According to HSE06+D3(BJ), Zr₃S₂Te₂Se₂ [P1, No. 1] (P1-ordered, unlike-pair fraction 67%) has a theoretical band gap of 0.6 eV.

According to DFT-PBEsol, Ni₇CoB₄ [Amm2, No. 38] has a net magnetic moment of 0.1 μB per atom.

At the DFT-PBEsol level, OsTa₃ [Pm-3n, No. 223] shows a Poisson's ratio (Hill average) of 0.308, a longitudinal speed of sound in a polycrystal of 4.836 km/s, a transverse speed of sound in a polycrystal of 2.547 km/s and an elastic Debye temperature of 331.6 K.

At the DFT (LDA) level, Cd2PbSiSb4 [I-42m] shows a density of states within about 0.2 eV of the Fermi level of 0.276 states/eV per atom.

At the hybrid DFT (HSE06) level, Ni₃PtLa₂ [R-3m, No. 166] shows a volume of 17 Å³ per atom.

According to hybrid DFT (HSE06), YI₃O₉ [P2₁/c, No. 14] (remark: doubtful: the cell isn't fully relaxed) has a theoretical band gap of 5.4 eV.

According to DFT (r2SCAN), Zr4C3P [R-3m] has a lattice constant a of 3.408 Å, a lattice constant c of 34.27 Å, a density of 6.240 g/cm³ and a mean distance to the nearest neighbour of 2.372 Å.

According to DFT (LDA), GaCdMn₂ [P4/mmm, No. 123] has a volume of 14 Å³ per atom.

At the PBEsol+SOC level, In₂AsP [P4/mmm, No. 123] (sheared by +0.75% between the [001] and [110] axes) shows a density of states within about 0.2 eV of the Fermi level of 0.583 states/eV per atom.

At the DFT-PBEsol level, AuAgNa₈Br₆ [Immm, No. 71] shows a hole mass (harmonic mean over directions) of 0.467 m_e.

According to DFT (r2SCAN), SnFeCaSrO₆ [F-43m, No. 216] has a net magnetic moment of 0.4 μB per atom.

According to PET-MAD-S 1.6 (machine-learned potential), AlGaTl₃Sb₅ [Imm2, No. 44] has a lowest optical phonon at the zone centre (negative if imaginary) of 19.13 cm⁻¹.